First-principles data

DFT (r2SCAN) run on BaSiN2 in Cmce finished: magnetic moment = 0.0 μB/atom
r²SCAN+rVV10, for the best-conducting or the mean polarisation run on Ba2Sn2Bi in Immm finished: lowest plasmon energy for the most conductive or the average polarisation = 10.22 eV